First-principles data

amorphous InGaZnO4, reaction In-O + HBr → In-Br + H-O of one molecule with one In-O bond, at one 2.19 Å bond picked for a low transition state, with the attacked In bonded to 6 O, and the leaving O to 1 Zn and 3 In at angles of 93°, 98° and 128° to the bond, before the molecule comes | r2SCAN+rVV10 (remark: a learned potential made the glass) | Bader atomic charge Q of the attacked indium centre: 1.95 e | atoms-in-molecules (AIM) net charge of the leaving oxygen: -1.28 e